According to r2SCAN on r2SCAN+rVV10 geometries, an Al atom (bonded to F and 2 C, and to O of the surface) of intact adsorbed AlMe2F on hydroxylated α-Al2O3(0001) (15.3 bridging OH/nm²) (adsorbed at an areal density of 0.73/nm²) has a Bader effective charge of aluminum in the ground state of 2.38 e, a net Bader charge of the core-ionized aluminum atom, core-hole charge included of 2.60 e and an adsorbate's uptake of Bader electrons in response to core ionisation (overstates the charge transfer) of 0.17.
At the r2SCAN meta-GGA level, the nitrogen vacancy complexed with gallium replacing aluminum (V(N)–Ga(Al)) in wurtzite aluminum nitride (P63mc) (charge -1, atom: Al with 3 N at 1.90 to 1.96 Å, 1.8 Å from the defect) (remark: the vacancy's electrons may be shared out unevenly) shows a ground-state partial charge on aluminum from Bader analysis of 1.68 e and a Δq_Bader(Al) relative to the pristine bulk of -0.73 e.